DFT results

formula  case  theory  remark  highest Γ-point phonon frequency [cm^-1]
CsCl-type AlNi  +3% [110]/[001] shear strain  CHGNet 0.3.0 (machine-learned potential)  without LO-TO splitting  203